Computed values

Task: estimate the r2SCAN result for a complex of a substitutional Si impurity at the Ga site and a substitutional Si impurity at the Ga site in zinc-blende gallium phosphide (defect charge +1, point group C2v).
Answer: mean distance from Si to 4 P neighbours (for the other of the defect's two Si, 64-site cell, one k-point) 2.289 Å, mean distance from Si to 4 P neighbours (for one of the defect's two Si, 64-site cell, one k-point) 2.289 Å and net spin moment 1 μB